YScAl2 (#123); HSE03 (remark: doubtful: it includes the strain energy of another functional's geometry); mixing enthalpy with respect to Pm-3m YAl and Pm-3m ScAl: 35.66 meV per atom